Pt3TeS4Se, sheet / optB86b-vdW (remark: doubtful) / E$_{vac}$ − E$_{CBM}$ 4.1 eV